DFT results

We ran HISS on interstitial N in beta-Si3N4 [P63/m] (net spin 1 μB at charge -2 and 0 μB at charge -3, in a metastable form at charge -3) (remark: one charge is never the lowest (negative U)) and found that its mass-weighted displacement ΔQ between the charge states (-2/-3) is 1.55 amu^½ Å and its largest displacement of an atom between the charge states (-2/-3) is 0.22 Å.
When a V_Si-B_Si pair in 4H-SiC [P63mc, no. 186] (hh configuration (hexagonal Si site + hexagonal Si site), total magnetic moment 3 μB for q = -2 and 2 μB for q = -3, metastable configuration for q = -3) is calculated with r²SCAN (remark: the spin is unsure; the pair isn't bound at some charges), the mass-weighted displacement ΔQ between the charge states (-2/-3) is 0.70 amu^½ Å and the largest displacement of an atom between the charge states (-2/-3) is 0.06 Å.
When Ga_i in GaN (spin-polarized, total moment 0 μB at charge state +3 and 1 μB at charge state +2) is calculated with HISS, the mass-weighted displacement ΔQ between the charge states (+3/+2) is 2.71 amu^½ Å and the largest displacement of an atom between the charge states (+3/+2) is 0.15 Å.
We ran HSE06 on a Ga vacancy near the interface of Al2O3 on GaN(0001) (4.2 Å into the GaN from interface 2, the N face, (000-1), of GaN against Al2O3, at a site bonded to 4 N) (remark: one site in one model; the defect moves or rebonds away from this site; includes a wider rearrangement of the stack; not converged with the cell's size; this method missed its lab check; includes rebonding) and found that its mass-weighted displacement ΔQ between the charge states (+3/0) is 13.0 amu^½ Å.
We ran r²SCAN on Au on Si's site next to Sb on Si's site in diamond cubic Si [Fd-3m] (net spin 1 μB at charge +1 and 2 μB at charge 0) (remark: the spin is unsure) and found that its mass-weighted displacement ΔQ between the charge states (+1/0) is 1.58 amu^½ Å and its largest displacement of an atom between the charge states (+1/0) is 0.09 Å.
We ran DD-r2SCAN on Co_i in m-HfO2 (spin-polarized, total moment 1 μB at charge state -2 and 0 μB at charge state -3) (remark: one charge is never the lowest (negative U); may be a broken-symmetry spin state) and found that its mass-weighted displacement ΔQ between the charge states (-2/-3) is 2.90 amu^½ Å and its largest displacement of an atom between the charge states (-2/-3) is 0.15 Å.
When a vacancy of O next to a vacancy of Si in alpha-quartz SiO2 [P3221] (net spin 0 μB at charge 0 and 1 μB at charge -1, in a metastable form at charge -1) is calculated with HISS, the mass-weighted displacement ΔQ between the charge states (0/-1) is 9.03 amu^½ Å and the largest displacement of an atom between the charge states (0/-1) is 1.12 Å.
We ran HSE06 on a vacancy of O next to interstitial H in β-Ga2O3 [C2/m] (on the O site with 3 Ga neighbours at a mean 1.91 Å, net spin 1 μB at charge +2 and 0 μB at charge +1, in a metastable form at charge +1) (remark: one charge is never the lowest (negative U); the pair isn't bound at some charges) and found that its mass-weighted displacement ΔQ between the charge states (+2/+1) is 3.71 amu^½ Å and its largest displacement of an atom between the charge states (+2/+1) is 0.32 Å.